DFT results

[PBEsol on r2SCAN+rVV10 geometries] a free-standing (111) film of 6 cation layers cut from monoclinic (P21/c) HfO2, bare, doped with 2 Gd for Hf and 1 O vacancy per 49 Å² cell, dopants in the outermost cation layer (remark: the same calculation in r2SCAN+rVV10 missed its lab check): segregation energy from the film's middle (negative if favorable) = -1.042 eV per Gd